First-principles data

Compound & Symmetry & System & Method & Remark & Result \\
\hline
monoclinic YCuSnS3 & P21/m & - & r²SCAN & without LO-TO splitting & highest phonon wavenumber at q = 0 (without LO–TO splitting) 303 cm^-1 \\
rhombohedral Al$_2$In$_3$P$_2$Sb$_3$ & R3m, No. 160 & - & LDA & - & mean atomic volume 27.9 Å³ per atom \\
1T-hafnium(IV) selenide & P$\bar{3}$m1, No. 164 & uniaxial strain ∥ [1$\bar{1}$00]: +1.6%, transverse dimensions constant & PET-MAD-S 1.6+D3(BJ) (machine-learned potential) & - & frequency of the lowest Γ-point optical mode (negative values denote imaginary frequencies) 109.5 cm^-1 \\
trigonal Al$_2$HfSc$_3$C$_2$ & P3m1, No. 156 & - & mBEEF & - & mean atomic volume 17.3 Å³ per atom \\
BaSr2Mg & Fm-3m & - & LDA+SOC & - & calculated band gap 0.00 eV \\
half-Heusler AlLiSi & - & - & PBE0 & - & calculated band gap 1.13 eV \\
tetragonal SnGaKS$_4$ & I$\bar{4}$, No. 82 & +0.75% equibiaxial strain in (001) & r²SCAN & - & ε(0) 7.5 \\
rhombohedral GaRuSr$_2$ & R3m, No. 160 & - & r²SCAN & - & lattice parameter along the a axis 4.284 Å; unit cell dimension c 24.92 Å; ρ 4.353 g/cm³; ⟨d$_{NN}$⟩ 2.858 Å \\
hexagonal GdSH & P6$_3$/mmc, No. 194 & - & WC & - & net magnetization 2.33 μB per atom \\
orthorhombic W$_4$SiC$_3$ & Fmm2, No. 42 & - & PET-MAD-S 1.6 (machine-learned potential) & - & mean atomic volume 11.7 Å³ per atom \\
orthorhombic In$_4$S$_4$TeSe & Imm2, No. 44 & - & HSE & - & calculated band gap 2.46 eV \\
orthorhombic Hf$_3$GeO$_8$ & Pmmm, No. 47 & - & DSH & - & calculated smallest direct gap 4.443 eV \\